| Formula | System | Theory | Remark | Result |
|---|---|---|---|---|
| La on Al's site in a stack of amorphous Al2O3 between Mo(110) electrodes with 6.2 more O per nm² | 9.1 Å from the electrode's outer plane at interface 2, in the amorphous Al2O3, at a site bonded to 4 O, 8.9×10¹³ per cm² | r²SCAN | one site in one model; the defect moves or rebonds away from this site; includes a wider rearrangement of the stack; not checked against measurements | formation energy at the electrode's Fermi level (against double hcp La and fcc Al) 1.17 eV |
| extra H atom at an interstitial site in a stack of monoclinic HfO2(010) between TiN(001) electrodes | 3.1 Å inside the electrode from interface 1, 9.4×10¹³ per cm² | PBEsol | one site in one model; not checked against measurements | defect formation energy for electrons exchanged with the electrode Fermi level, with respect to H2 molecules 2.08 eV |
| interstitial O in a stack of amorphous HfO2 between W(110) electrodes | 2.2 Å from the electrode's outer plane at interface 2, 8.8×10¹³ per cm² | LAK | one site in one model; includes another atom's leaving its site; includes a wider rearrangement of the stack; not checked against measurements | defect formation energy for electrons exchanged with the electrode Fermi level, with respect to O2 molecules -5.05 eV |
| interstitial nitrogen atom in a metal–insulator–metal structure of orthorhombic Hf0.5Zr0.5O2 and W(001) electrodes | 1.5 Å from the electrode's outer plane at interface 1, 7.5×10¹³ per cm² | HSE06 | one site in one model; not checked against measurements | defect formation energy for electrons exchanged with the electrode Fermi level, with respect to N2 molecules -2.29 eV |
| N vacancy in a stack of monoclinic ZrO2(010) between TiN(001) electrodes with 5.5 more O per nm² | in the electrode's outer plane at interface 1, at a site bonded to 5 Ti, 9.2×10¹³ per cm² | LAK | one site in one model; the defect moves or rebonds away from this site; includes a wider rearrangement of the stack; not checked against measurements | defect formation energy for electrons exchanged with the electrode Fermi level, with respect to N2 molecules -0.64 eV |
| O site occupied by Cl in a stack of amorphous HfO2 between two TaN(001) contacts | 2.0 Å from the electrode's outer plane at interface 1, at a site bonded to 3 Hf + 1 Ta, 8.0×10¹³ per cm² | LAK | one site in one model; not checked against measurements | formation energy at the metal gate Fermi level, chemical potentials from Cl2 and O2 molecules 4.84 eV |
| interstitial N in a stack of amorphous HfO2 sandwiched between Ti3AlC(001) electrodes | in the electrode's outer plane at interface 1, 7.2×10¹³ per cm² | PBEsol | one site in one model; not checked against measurements | defect formation energy for electrons exchanged with the electrode Fermi level, with respect to N2 molecules -2.96 eV |